{"formula": "D022 Pd3Tl", "xc": "r²SCAN", "ρ_calc [g/cc]": 13.16, "cohesive energy [eV/atom]": 3.84, "D(E_F) [per eV per atom]": 0.33}
{"formula": "K4Pt5Ge3", "sg": "#146", "case": "NM calculation", "xc": "r²SCAN", "ρ_calc [g/cc]": 7.24, "cohesive energy [eV/atom]": 3.99, "D(E_F) [per eV per atom]": 0.31}
{"formula": "RhIrPt", "sg": "#99", "xc": "r²SCAN", "ρ_calc [g/cc]": 18.85, "signed distance to the hull of all other phases (positive above) [meV atom⁻¹]": -7, "cohesive energy [eV/atom]": 6.11, "D(E_F) [per eV per atom]": 1.17}
{"formula": "Cs7Ag3Sn4", "sg": "#215", "xc": "PBE", "ρ_calc [g/cc]": 3.51, "signed distance to the hull of all other phases (positive above) [meV atom⁻¹]": 135, "cohesive energy [eV/atom]": 1.86}
{"formula": "Bi2CoO5", "sg": "#36", "xc": "r²SCAN+U", "ρ_calc [g/cc]": 7.81, "signed distance to the hull of all other phases (positive above) [meV atom⁻¹]": 95}
{"formula": "ZnIn2Te4", "sg": "I-4", "expt.": "density 5.82 g/cm³ (direct experimental density, not x-ray)", "xc": "optB88-vdW", "ρ_calc [g/cc]": 5.55}
{"formula": "Na2LiPt3", "sg": "#194", "xc": "PBE", "ρ_calc [g/cc]": 9.91, "signed distance to the hull of all other phases (positive above) [meV atom⁻¹]": -27, "cohesive energy [eV/atom]": 3.81, "D(E_F) [per eV per atom]": 0.26}
{"formula": "divanadium hydride", "sg": "#72", "xc": "r²SCAN", "ρ_calc [g/cc]": 5.91, "signed distance to the hull of all other phases (positive above) [meV atom⁻¹]": 22, "cohesive energy [eV/atom]": 4.06, "D(E_F) [per eV per atom]": 0.72}
{"formula": "titanium(IV) oxide", "sg": "#12", "expt.": "TiO2 (phase not stated): cohesive energy 435 kcal/mol; TiO2 (rutile, P42/mnm): density 4.26 g/cm³ (specific gravity)", "xc": "PBE", "ρ_calc [g/cc]": 3.45, "signed distance to the hull of all other phases (positive above) [meV atom⁻¹]": 21, "cohesive energy [eV/atom]": 6.88}
{"formula": "LiAuSe", "sg": "#70", "xc": "r²SCAN+rVV10", "ρ_calc [g/cc]": 7.46, "signed distance to the hull of all other phases (positive above) [meV atom⁻¹]": 41, "cohesive energy [eV/atom]": 3.41}
{"formula": "MoOCl", "sg": "P21/m", "xc": "r²SCAN+rVV10", "ρ_calc [g/cc]": 4.76, "signed distance to the hull of all other phases (positive above) [meV atom⁻¹]": 209, "cohesive energy [eV/atom]": 4.86}
{"formula": "Bi2MnFeO6", "sg": "#8", "xc": "r²SCAN+rVV10", "ρ_calc [g/cc]": 8.00, "cohesive energy [eV/atom]": 4.66}
{"formula": "Ni2O(SO4)", "sg": "#141", "xc": "PBE+U", "ρ_calc [g/cc]": 4.16}
{"formula": "CsCl-type YTl", "xc": "r²SCAN", "ρ_calc [g/cc]": 9.00, "signed distance to the hull of all other phases (positive above) [meV atom⁻¹]": 30, "cohesive energy [eV/atom]": 3.56, "D(E_F) [per eV per atom]": 0.69}
{"formula": "NiVO3", "sg": "#107", "xc": "r²SCAN", "ρ_calc [g/cc]": 3.86, "cohesive energy [eV/atom]": 5.52}
{"formula": "BeBCN3", "sg": "#11", "xc": "r²SCAN", "ρ_calc [g/cc]": 2.19, "signed distance to the hull of all other phases (positive above) [meV atom⁻¹]": -12, "cohesive energy [eV/atom]": 6.20}
{"formula": "Cu3WO6", "sg": "#1", "expt.": "Cu3WO6 (Pa-3): density 6620 kg/m³", "xc": "r²SCAN", "ρ_calc [g/cc]": 6.38, "signed distance to the hull of all other phases (positive above) [meV atom⁻¹]": 191, "cohesive energy [eV/atom]": 4.86}
{"formula": "Tl4BaSCl4", "sg": "#87", "xc": "r²SCAN", "ρ_calc [g/cc]": 5.59, "signed distance to the hull of all other phases (positive above) [meV atom⁻¹]": 47, "cohesive energy [eV/atom]": 3.30}
{"formula": "Na6ZnO4", "sg": "#186", "xc": "r²SCAN", "ρ_calc [g/cc]": 3.12, "signed distance to the hull of all other phases (positive above) [meV atom⁻¹]": -7, "cohesive energy [eV/atom]": 3.22}
{"formula": "CdCrF6", "sg": "#148", "xc": "r²SCAN+U", "ρ_calc [g/cc]": 4.34, "signed distance to the hull of all other phases (positive above) [meV atom⁻¹]": -33}
{"formula": "BaLaAlHfO6", "sg": "#216", "xc": "r²SCAN", "ρ_calc [g/cc]": 7.59, "signed distance to the hull of all other phases (positive above) [meV atom⁻¹]": 100, "cohesive energy [eV/atom]": 6.83}
{"formula": "PtCuBe2", "sg": "#4", "xc": "r²SCAN", "ρ_calc [g/cc]": 10.53, "signed distance to the hull of all other phases (positive above) [meV atom⁻¹]": 87, "cohesive energy [eV/atom]": 4.70, "D(E_F) [per eV per atom]": 0.32}
{"formula": "InGeAsSe", "sg": "#164", "xc": "r²SCAN+rVV10", "ρ_calc [g/cc]": 5.31, "cohesive energy [eV/atom]": 3.43}
{"formula": "LaAg", "sg": "#63", "xc": "r²SCAN", "ρ_calc [g/cc]": 7.13, "signed distance to the hull of all other phases (positive above) [meV atom⁻¹]": 10, "cohesive energy [eV/atom]": 3.66, "D(E_F) [per eV per atom]": 0.90}
{"formula": "Ge2(CN2)N2", "sg": "Pc", "xc": "r²SCAN", "ρ_calc [g/cc]": 3.53, "signed distance to the hull of all other phases (positive above) [meV atom⁻¹]": 122, "cohesive energy [eV/atom]": 4.92}
{"formula": "ZrO2", "sg": "P42/nmc", "expt.": "density 6.1 g/cm³ (tetragonal, high-temperature form); ZrO2 (phase not stated): cohesive energy 7.7 eV per atom (heat of atomization, solid oxide)", "xc": "r²SCAN+rVV10", "ρ_calc [g/cc]": 6.09, "signed distance to the hull of all other phases (positive above) [meV atom⁻¹]": 20, "cohesive energy [eV/atom]": 7.67}
{"formula": "K4PdSn4", "sg": "I-4", "xc": "r²SCAN", "ρ_calc [g/cc]": 3.16, "signed distance to the hull of all other phases (positive above) [meV atom⁻¹]": 66, "cohesive energy [eV/atom]": 2.63}
{"formula": "KB2H7", "sg": "Imm2", "xc": "r²SCAN", "ρ_calc [g/cc]": 0.95, "signed distance to the hull of all other phases (positive above) [meV atom⁻¹]": 50, "cohesive energy [eV/atom]": 3.23}
{"formula": "CuBe3GaTe5", "sg": "#1", "xc": "r²SCAN", "ρ_calc [g/cc]": 5.43, "signed distance to the hull of all other phases (positive above) [meV atom⁻¹]": 17, "cohesive energy [eV/atom]": 3.35}
{"formula": "neodymium orthochromite", "sg": "#62", "expt.": "density 7.088 g/cm³ (perovskite, from unit-cell volume)", "xc": "r²SCAN+U", "ρ_calc [g/cc]": 7.02, "signed distance to the hull of all other phases (positive above) [meV atom⁻¹]": -118}
{"formula": "Ni3CuN", "sg": "Pm-3m", "xc": "r²SCAN", "ρ_calc [g/cc]": 8.30, "signed distance to the hull of all other phases (positive above) [meV atom⁻¹]": -16, "cohesive energy [eV/atom]": 4.55, "D(E_F) [per eV per atom]": 0.65}
{"formula": "NaVF4", "sg": "I41md", "xc": "r²SCAN+rVV10", "ρ_calc [g/cc]": 3.36, "signed distance to the hull of all other phases (positive above) [meV atom⁻¹]": 42, "cohesive energy [eV/atom]": 4.81}